DFT results

At the DFT-HSE06 level, the O vacancy in orthorhombic ScYO3 in Ibca (Wyckoff site 16f, x = 0.12, y = 0.11, z = 0.16) (remark: further charges may be stable) shows a trap level Et − Ev (+2/+1) of 3.35 eV, a trap depth Ec − Et (+2/+1) of 2.29 eV, a trap level Et − Ev (+1/0) of 4.22 eV, a trap depth Ec − Et (+1/0) of 1.41 eV, a trap level Et − Ev (0/-1) of 5.23 eV and a trap depth Ec − Et (0/-1) of 0.41 eV. At the DFT-HSE06 level, a Si-on-Ga substitution in monoclinic Ga7InN8 in Cm (Wyckoff position 4b at (0.25, 0.25, 0.5)) shows a trap level Et − Ev (+1/0) of 2.67 eV and a trap depth Ec − Et (+1/0) of 0.02 eV. At the r²SCAN with HSE06 band edges level, a Ba-on-K substitution in orthorhombic TiK2O3 in Cmcm (remark: further charges may be stable) shows a trap level Et − Ev (+1/0) of 4.19 eV and a trap depth Ec − Et (+1/0) of 1.00 eV. According to r²SCAN with HSE06 band edges, the Cu vacancy in tetragonal CuSrSF in P4/nmm has a trap level Et − Ev (0/-1) of 0.14 eV and a trap depth Ec − Et (0/-1) of 2.73 eV. According to DFT-HSE06, In on Cd's site in MgCdSi2As4 in I-4 has a trap level Et − Ev (+1/0) of 1.86 eV and a trap depth Ec − Et (+1/0) of 0.03 eV. According to DFT-r2SCAN, a complex of H at an interstitial site and H at an interstitial site in cuprite (Cu2O) has a trap level Et − Ev (+1/0) of -0.06 eV. At the DFT-HSE06 level, interstitial Li in PdF4 in Fdd2 (remark: further charges may be stable) shows a trap level Et − Ev (+1/0) of 1.84 eV and a trap depth Ec − Et (+1/0) of 1.14 eV. At the r²SCAN with HSE06 band edges level, the Zr self-interstitial in c-Zr3N4 (remark: further charges may be stable) shows a trap level Et − Ev (+4/+2) of 0.97 eV, a trap depth Ec − Et (+4/+2) of 0.59 eV, a trap level Et − Ev (+2/+1) of 1.55 eV and a trap depth Ec − Et (+2/+1) of 0.01 eV. At the DFT-HSE06 level, a Nb-on-Li antisite in cation-ordered rock-salt NbLi3O4 shows a trap level Et − Ev (+4/+3) of 3.02 eV, a trap depth Ec − Et (+4/+3) of 2.62 eV, a trap level Et − Ev (+3/+2) of 3.18 eV, a trap depth Ec − Et (+3/+2) of 2.46 eV, a trap level Et − Ev (+2/+1) of 3.99 eV and a trap depth Ec − Et (+2/+1) of 1.65 eV. According to DFT-r2SCAN, a complex of a Mg-on-Si substitution and a vanadium-on-Si substitution in 4H-SiC (remark: at or just beyond a band edge in HSE06) has a trap level Et − Ev (-2/-3) of 2.95 eV. According to r²SCAN with HSE06 band edges, P vacancy in CuIn2PS2 in I-4m2 has a trap level Et − Ev (0/-1) of 0.05 eV and a trap depth Ec − Et (0/-1) of 0.93 eV. According to r²SCAN with HSE06 band edges, a La-on-Ba substitution in monoclinic In2BaO4 in P21/c (reduced coordinates (0.25, 0.74, 0.31), position 4e) has a trap level Et − Ev (+1/0) of 2.70 eV and a trap depth Ec − Et (+1/0) of 0.01 eV. According to r²SCAN+rVV10 with HSE06 band edges, Li on Cd's site in Cd3Se2S in Cc (site 4a at 0 0.08 0) has a trap level Et − Ev (0/-1) of 0.08 eV and a trap depth Ec − Et (0/-1) of 1.61 eV. At the DD-RSH-CAM level, the O vacancy in orthorhombic HfSrO3 in Pnma (Wyckoff position 4c at (0.48, 0.25, 0.57)) (remark: further charges may be stable) shows a trap level Et − Ev (+2/+1) of 4.41 eV, a trap depth Ec − Et (+2/+1) of 2.80 eV, a trap level Et − Ev (+1/0) of 5.29 eV and a trap depth Ec − Et (+1/0) of 1.92 eV. At the DFT-HSE06 level, a S-on-In antisite in monoclinic In3BiS4 in Cc shows a trap level Et − Ev (+3/+1) of 0.46 eV and a trap depth Ec − Et (+3/+1) of 0.74 eV. At the DFT-HSE06 level, the Na self-interstitial in monoclinic ReNa3Rb2O6 in C2/m (remark: further charges may be stable) shows a trap level Et − Ev (+1/0) of 2.90 eV and a trap depth Ec − Et (+1/0) of 0.64 eV. At the DFT-HSE06 level, a Li-on-Sr substitution in orthorhombic Sr2PO3N in Pnma (Wyckoff position 4c at (0.16, 0.25, 0.58)) (remark: further charges may be stable) shows a trap level Et − Ev (0/-1) of 0.72 eV and a trap depth Ec − Et (0/-1) of 4.53 eV. At the DFT-HSE06 level, C on N's site in rock-salt YN in Fm-3m shows a trap level Et − Ev (+1/0) of 0.25 eV, a trap depth Ec − Et (+1/0) of 0.84 eV, a trap level Et − Ev (0/-1) of 0.69 eV and a trap depth Ec − Et (0/-1) of 0.41 eV. At the r²SCAN+rVV10 with HSE06 band edges level, the Ga vacancy in zinc-blende GaSb (remark: further charges may be stable) shows a trap level Et − Ev (+1/-2) of 0.08 eV, a trap depth Ec − Et (+1/-2) of 0.80 eV, a trap level Et − Ev (-2/-3) of 0.14 eV and a trap depth Ec − Et (-2/-3) of 0.73 eV. According to DFT-HSE06, a N-on-O substitution in orthorhombic Tm3B5O12 in Pmna (4g site at (0.25, 0.34, 0.25)) (remark: further charges may be stable; 4f levels left out) has a trap level Et − Ev (0/-1) of 1.95 eV and a trap depth Ec − Et (0/-1) of 5.22 eV. According to r²SCAN+rVV10 with HSE06 band edges, an In-on-Ag antisite in tetragonal In3AgP2Te2 in P-4m2 (remark: further charges may be stable) has a trap level Et − Ev (+2/0) of 0.67 eV and a trap depth Ec − Et (+2/0) of 0.05 eV. According to DFT-HSE06, a Li-on-Cd substitution in rhombohedral Zn4CdSe5 in R3m (remark: further charges may be stable) has a trap level Et − Ev (0/-1) of 0.25 eV and a trap depth Ec − Et (0/-1) of 1.65 eV. At the DFT-HSE06 level, a Li-on-Ca substitution in triclinic Sn2CaF6 in P-1 shows a trap level Et − Ev (+1/-1) of 1.10 eV and a trap depth Ec − Et (+1/-1) of 3.20 eV. At the r²SCAN with HSE06 band edges level, a Ge-on-Ca antisite in triclinic CaGe2O5 (remark: further charges may be stable) shows a trap level Et − Ev (+2/0) of 1.96 eV and a trap depth Ec − Et (+2/0) of 2.67 eV.